Computed values

Cu₄U₂As₅(101) surface (space group I4/mmm, #139), film thickness 11.7 Å by DFT (LDA) => DOS near E_F (about ±0.2 eV) 1.339 states/eV per atom, electron spin polarization in an energy window around E_F 81.29 %, largest local magnetic moment (spin contribution) 1.918 μ_B
Zr2SSe3 (space group Pmn21), sheet, 4 layers by rVV10 (remark: doubtful) => ionization potential 5.6 eV
ordered Mg₂.₅Zn₀.₅Ag₂(101) surface (space group P4/mmm, #123), film thickness 9.8 Å by r²SCAN+rVV10 => DOS near E_F (about ±0.2 eV) 0.380 states/eV per atom
CoAl7 (space group P2/m), Cu substituting for Al (site 2 of 5), 1 in 28 by PET-OMat-S (machine-learned potential) => energy of substitution -0.2 eV
Mo₄VGeSi₂(101) surface (space group I4/mcm, #140), film thickness 4.3 Å by DFT-HSE06 => E_vac − E_F 4.4 eV
Co3Al3Si (space group R-3m), neutral Si-on-Co antisite, 28-atom cell, from the pure elements by DFT-HSE06 (remark: doubtful: it includes the strain energy of another functional's geometry) => defect formation enthalpy ΔH_f 2.3 eV
CaCuSn (space group P4/nmm), (100) surface, 6.7 Å film by DFT-r2SCAN (remark: doubtful) => DOS near E_F (about ±0.2 eV) 0.595 states/eV per atom
ZnCu₂SiSSe₃(010) surface (space group Cm, #8), film thickness 15.4 Å by r²SCAN+rVV10 => electron affinity (EA) 4.1 eV
SrGeS₃ (space group Pm3̄m, #221) by SevenNet-l3i5 (machine-learned potential) => Hill shear modulus 29.36 GPa, Hill-averaged Young's modulus 76.08 GPa, elastic stiffness constant C11 120.3 GPa, elastic stiffness constant C12 32.90 GPa, elastic stiffness constant C44 22.38 GPa, ν_VRH 0.296
Ba2AuO2Br (space group R-3m), (11-20) surface, 6.4 Å film by DFT-r2SCAN => calculated band-gap energy 2.1 eV
1T-SiTe₂, selenium dopant on a silicon site, doped with 11.1% selenium by DFT-r2SCAN => DOS near E_F (about ±0.4 eV) 0.367 states/eV per atom
Cd4OS3 (space group Pmn21) by WC (remark: doubtful: it includes the strain energy of another functional's geometry) => formation energy -0.7 eV atom⁻¹
Zr3S2Se4 (space group C2/m), sheet, 2 layers by vdW-DF (remark: doubtful) => electron effective mass 0.45 m_e
ordered TiTa₀.₅Nb₀.₅Co₆ (space group P4/mmm, #123), neutral titanium-site vacancy, supercell of 32 atoms by DFT-r2SCAN => mean outward relaxation of the nearest neighbours around the defect -0.096 Å, largest displacement magnitude among host-lattice atoms 0.100 Å
Sc4AsP2S (space group Cmmm) by rMS-RPBEl => DOS near E_F (about ±0.4 eV) 0.235 states/eV per atom
ordered Hf₀.₅Zr₀.₅Zn₂(100) surface (space group Immm, #71), film thickness 4.3 Å by DFT-HSE06 => DOS near E_F (about ±0.2 eV) 0.958 states/eV per atom
ZrCd3 (space group Pm-3m), (111) surface, 12.5 Å film by DFT-r2SCAN => γ_surf 1.2 J m⁻²
Pt3Pd2Zn4 (space group P-3m1), (10-10) surface, 11.1 Å film by DFT-r2SCAN => avg. NN distance r_NN 2.549 Å, geometric slab thickness excluding atomic radii 9.858 Å, shortest nearest-neighbor distance 2.495 Å
Mo₄Zr(100) surface (space group I4/m, #87), film thickness 10.7 Å by SG4 => DOS near E_F (about ±0.2 eV) 0.898 states/eV per atom
Fe₁₀Si, (100) film, slab thickness of about 10 Å by optPBE-vdW => DOS near E_F (about ±0.2 eV) 0.991 states/eV per atom, electron spin polarization in an energy window around E_F -14.12 %, largest local magnetic moment (spin contribution) 2.796 μ_B
Sn3Ge8Si3 (space group P1), In substituting for Si (next to 4 Ge), 1 in 6 by DFT-PBEsol => DOS near E_F (about ±0.4 eV) 0.126 states/eV per atom
Pd5Ag4Zn (space group P4/mmm), (110) surface, 8.0 Å film by PET-OMAD-S (machine-learned potential) => γ_surf 1.4 J m⁻²
GaAl4As2Sb3 (space group Cm) by HISS+SOC => calculated band-gap energy 1.5 eV
Co₂Ir₃W, (110) film, approximately 8 Å thick, indexed in the ordered unit cell, with Cu on the outermost Co sites by DFT-PBEsol => E_vac − E_F 4.9 eV